DFT results

Calculations on P incorporated on the N sublattice (P_N) in wurtzite aluminum nitride (charge +1, spin 1/2, about C3v symmetry, nucleus: Al with 4 N at 1.90 to 1.91 Å, 3.1 Å from the atom with the most spin) with r²SCAN on HSE06 geometries (remark: the isotropic part lacks core polarization) yield an isotropic component of the aluminum-27 hyperfine interaction of 6.60 MHz and a b(²⁷Al) = (A∥ − A_iso)/2 of 0.18 MHz.
With PBEsol on HSE06 geometries, we obtain for a vacancy of Al in θ-Al2O3 (C2/m) (charge 0, spin 3/2, on the Al site with 4 O at a mean 1.77 Å, about C2 symmetry, nucleus: Al with 6 O at 1.86 to 2.03 Å, 4.35 Å from the atom with the most spin, mean of 2 alike) (remark: the ground state is unsure; the isotropic part lacks core polarization) an isotropic component of the aluminum-27 hyperfine interaction of -3.36 MHz and a b(²⁷Al) = (A∥ − A_iso)/2 of 0.26 MHz.